Ga₂CaAsPO₇ (R3) by DFT-r2SCAN => alloy formation enthalpy from the R32 parent compounds CaGa₂As₂O₇ and CaGa₂P₂O₇ 0.386 meV per atom